Simulation summary

| Compound | Symmetry | Case | Functional | Remark | Result |
|---|---|---|---|---|---|
| rhombohedral Sc₃In₂N₅ (scandium indium nitride) | R3̄m, no. 166 | - | PET-OMAD-S (machine-learned potential) | - | lowest optical-branch frequency at the BZ center (negative for an imaginary mode) 85.59 cm-1; directionally averaged lattice thermal conductivity κ_L at room temperature 9.122 W/(m K); phonon thermal conductivity perpendicular to the c-axis at room temperature 10.50 W/(m K); c-axis lattice thermal conductivity at room temperature 6.367 W/(m K); κ_l,avg (300 K, no isotope scattering) 9.130 W/(m K) |
| monoclinic Mg-Sc-Pd compound Mg₂ScPd₂ | C2/m, no. 12 | +0.8% axial strain in the [001] direction | PET-OMAD-S (machine-learned potential) | - | lowest optical-branch frequency at the BZ center (negative for an imaginary mode) 79.28 cm-1 |
| tetragonal In-Sn compound InSn₇ | I4̄2m, no. 121 | - | hybrid DFT (HSE06) | - | lowest optical-branch frequency at the BZ center (negative for an imaginary mode) 27.37 cm-1 |
| monoclinic CaTl₂I₄ (calcium thallium iodide) | C2/m, no. 12 | - | DFT-PBEsol | - | lowest optical-branch frequency at the BZ center (negative for an imaginary mode) 23.25 cm-1; ε_∞ (isotropic average) 5.007; mean long-wavelength refractive index 2.238 |
| trigonal Fe-Al-Sn compound Fe₃Al₂Sn | P3̄m1, no. 164 | - | DFT (r2SCAN) | - | lowest optical-branch frequency at the BZ center (negative for an imaginary mode) 21.44 cm-1 |
| tetragonal V-Cu-Au compound VCuAu₂ | I4̄m2, no. 119 | - | DFT (r2SCAN) | not the ground state | lowest optical-branch frequency at the BZ center (negative for an imaginary mode) -192.9 cm-1 |
| orthorhombic Ba-Au-Sn compound Ba₂Au₂Sn | Immm, no. 71 | -1.5% biaxial strain parallel to (100) | DFT (r2SCAN) | - | lowest optical-branch frequency at the BZ center (negative for an imaginary mode) 52.13 cm-1 |
| tetragonal Hf₃Pt₃Ge₂C | I4̄m2, no. 119 | using the Ti₃Pt₃Ge₂C cell parameters | PET-OMAD-S (machine-learned potential) | - | lowest optical-branch frequency at the BZ center (negative for an imaginary mode) 19.56 cm-1 |